Na3MoRh2As3 (Cmme) / the learned potential PET-MAD, at its own relaxed structure and not DFT's / volume, as a learned potential alone relaxes it 19.58 Å³ per atom / formation energy, as a learned potential alone relaxes it -0.530 eV per atom / energy above rivals, as a learned potential alone relaxes it 14 meV per atom
Be$_{3}$NiTa$_{2}$ (R-3m, no. 166) / a learned potential, which relaxed it where DFT didn't / volume, as a learned potential alone relaxes it 11.66 Å³ per atom / formation energy, as a learned potential alone relaxes it -0.235 eV per atom / energy above rivals, as a learned potential alone relaxes it 86 meV per atom
Ga$_{3}$Mo$_{2}$Zr$_{3}$B (P6$_{3}$/mcm, no. 193) / a learned potential, which relaxed it where DFT didn't / volume, as a learned potential alone relaxes it 16.17 Å³ per atom / formation energy, as a learned potential alone relaxes it -0.578 eV per atom / energy above rivals, as a learned potential alone relaxes it 20 meV per atom
Tl$_{4}$KTe$_{3}$ (I4/mcm, no. 140) / the learned potential PET-MAD, at its own relaxed structure and not DFT's / volume, as a learned potential alone relaxes it 33.74 Å³ per atom / formation energy, as a learned potential alone relaxes it -0.537 eV per atom / energy above rivals, as a learned potential alone relaxes it 21 meV per atom
CuK$_{3}$Cl$_{5}$ (C2/c, no. 15) / a learned potential, which relaxed it where DFT didn't / volume, as a learned potential alone relaxes it 26.14 Å³ per atom / formation energy, as a learned potential alone relaxes it -1.718 eV per atom / energy above rivals, as a learned potential alone relaxes it 46 meV per atom
GdTiPt6 (Fm-3m) / the learned potential PET-OMATPES, at its own relaxed structure and not DFT's / volume, as a learned potential alone relaxes it 16.29 Å³ per atom / formation energy, as a learned potential alone relaxes it -0.919 eV per atom / energy above rivals, as a learned potential alone relaxes it 47 meV per atom
NiCs$_{3}$O$_{6}$ (P-1, no. 2) / a learned potential, which relaxed it where DFT didn't / volume, as a learned potential alone relaxes it 23.59 Å³ per atom / formation energy, as a learned potential alone relaxes it -1.064 eV per atom / energy above rivals, as a learned potential alone relaxes it 54 meV per atom
NaEu2SbO6 (R3) / a learned potential, which relaxed it where DFT didn't / volume, as a learned potential alone relaxes it 13.63 Å³ per atom / formation energy, as a learned potential alone relaxes it -2.648 eV per atom / energy above rivals, as a learned potential alone relaxes it 88 meV per atom